Computed values

transition-state theory on r2SCAN+rVV10 (no better than guessing on published processes) gives the initial uptake of MoCl5 after the inhibitor butylphosphonic acid (100 Pa; a full layer wherever it stays) on clean Mo(110) vs. AlN(0001) with 75% of the top-layer Al atoms capped by NH2 and the other 25% by NH3 (precursor at 10 Pa) (remark: this method missed its lab check on sticking probabilities; first steps on ideal surfaces, not a film's selectivity; the limits are for a further step that takes 1 s or no time; this approach missed its lab check on selectivity) a lower limit of log10 of the uptake rate on Mo(110) over that on AlN (250 °C) of -34.4 and a upper limit of log10 of the uptake rate on Mo(110) over that on AlN (250 °C) of 3.2.